DFT results

formula	symmetry	theory	remark	magnetization M [μ_B/atom]
Ti3Au3C2	R-3m, No. 166	r2SCAN	-	0.0
Cu28Be3Ge5	P31m, No. 157	LDA	-	0.0
LaCu2Al10	Fmmm, No. 69	r2SCAN	-	0.0
Lu6Y6Ni2CuGa3Ge6	Pm	r2SCAN	the magnetic order is undecided	0.1
La3ZnAlSeS6	P21, No. 4	r²SCAN+rVV10	-	0.0
ordered Li2CuAs0.5P0.5	Pmn21, No. 31	r2SCAN	-	0.0
OsBeSi	P3112, No. 151	r2SCAN	-	0.0
TmPt9Sb2	P-3m1, No. 164	r2SCAN	4f moments left out	0.0